Simulation summary

| Formula | Symmetry | Method | Result |
|---|---|---|---|
| FrLiLa2O4 | Cmcm, No. 63 | DFT (r2SCAN) | effective mass of holes in the c direction 3.0 m₀; hole effective mass along the b axis 5.5 m₀; hole eff. mass (a direction) 10 m₀ |
| BiMnVO5 | P-1, No. 2 | r2SCAN+U | mh* at 24° from [011] 2.7 m₀; mh* at 15° from [01−1] 3.2 m₀; mh at 6° to the (100) plane normal 24 m₀ |
| La2TiN3H | Immm, No. 71 | DFT (r2SCAN) | effective mass of holes in the c direction 0.49 m₀; hole effective mass along the b axis 0.53 m₀; hole eff. mass (a direction) 1.4 m₀ |
| Li2PbVCl6 | R3, No. 146 | r2SCAN+U | basal-plane hole effective mass 23 m₀ |
| CsCrH4 | C2/m, No. 12 | DFT (r2SCAN) | effective mass of holes in the c direction 1.7 m₀; effective hole mass mh along the reciprocal axis a* 20 m₀ |
| CaInVCl6 | P312, No. 149 | r2SCAN+U+rVV10 | basal-plane hole effective mass 1.4 m₀; effective mass of holes in the c direction 0.70 m₀ |
| Bi2(O2)F6 | P21/c | DFT (r2SCAN) | effective mass of holes at 14° to the ab-plane normal 3.2 m₀; effective mass of holes at 14° to the a-axis 3.6 m₀; hole effective mass along the b axis 7.7 m₀ |
| SnICl | Pnma, No. 62 | r2SCAN+rVV10 | hole effective mass along the b axis 0.69 m₀; hole eff. mass (a direction) 1.9 m₀; effective mass of holes in the c direction 1.9 m₀ |